First-principles data

A nanosheet of NbS2 (niobium disulfide) was studied in PBE, where its work function Φ equals 6.1 eV.

A nanosheet of Cr3S4 was studied in PBEsol, where its work function Φ equals 5.3 eV.

Within PBEsol, a sheet of TiSeTe is found to have a work function Φ of 5.2 eV.

Within r2SCAN, a nanosheet of HfVSSe3 is found to have a work function Φ of 5.8 eV.

Within PBEsol, a nanosheet of PbTl2GeTe2 (uniaxial Δa/a0 = -1.2%, with a the shortest lattice vector) is found to have a work function Φ of 5.1 eV.

Within PW91, a nanosheet of WSeTe is found to have a work function Φ of 4.6 eV.

A nanosheet of ReMoSe4 was studied in r2SCAN, where its work function Φ equals 4.4 eV.

A nanosheet of TaWS2Se2 was studied in PBE (remark: doubtful), where its work function Φ equals 5.7 eV.

A nanosheet of ZrSnS2Se2 was studied in PBEsol, where its work function Φ equals 6.1 eV.

Within PBEsol, a nanosheet of FeSe (iron selenide) (remark: doubtful) is found to have a work function Φ of 4.4 eV.

A nanosheet of YF (yttrium monofluoride) was studied in LDA, where its work function Φ equals 3.3 eV.

A nanosheet of TiSe2 (titanium diselenide) was studied in LDA, where its work function Φ equals 5.6 eV.

Within WC, a nanosheet of MnFeSSe (remark: doubtful) is found to have a work function Φ of 4.5 eV.

Within HSEsol, a sheet of NdLaCl4 (remark: doubtful: this k-mesh is coarse for a metal) is found to have a work function Φ of 3.8 eV.

A sheet of VNbS4 (+2% uniaxial strain along a shortest lattice vector) was studied in PBE, where its work function Φ equals 5.9 eV.

A sheet of NiSe (+1% biaxial strain in its plane) was studied in PBE, where its work function Φ equals 4.7 eV.

A nanosheet of NbWSe4 was studied in PBE, where its work function Φ equals 5.4 eV.

A nanosheet of Ga2PbGeI2 was studied in PBE (remark: doubtful), where its work function Φ equals 4.7 eV.

A sheet of SnSSe was studied in LDA (remark: doubtful), where its work function Φ equals 6.0 eV.

A sheet of TiSnSSe3 was studied in PBEsol, where its work function Φ equals 5.8 eV.

A nanosheet of WReO6 was studied in r2SCAN (remark: doubtful), where its work function Φ equals 6.0 eV.

A nanosheet of LaI2 (lanthanum diiodide) was studied in PBEsol, where its work function Φ equals 3.9 eV.

Within PBEsol, a nanosheet of ordered WS0.5Se1.5 is found to have a work function Φ of 5.1 eV.

A sheet of C (+1.6% biaxial strain in its plane) was studied in PBEsol (remark: doubtful), where its work function Φ equals 4.4 eV.

A sheet of TiSSe was studied in PBEsol (remark: doubtful), where its work function Φ equals 5.5 eV.

A nanosheet of NaGaSSe (in the InGaSSe lattice) was studied in PBE (remark: doubtful), where its work function Φ equals 5.5 eV.

Within MS2, a nanosheet of MoReS4 is found to have a work function Φ of 4.5 eV.

Within PBE, a sheet of Sr2FeO2I2 is found to have a work function Φ of 3.8 eV.

A sheet of La2C2IBr was studied in PBE, where its work function Φ equals 4.7 eV.

A nanosheet of MoSSe was studied in LDA+SOC (remark: doubtful), where its work function Φ equals 4.7 eV.

A nanosheet of ZnSiTe3 was studied in revPBE (remark: doubtful), where its work function Φ equals 4.6 eV.

Within PBEsol, a nanosheet of HfVO4 is found to have a work function Φ of 5.9 eV.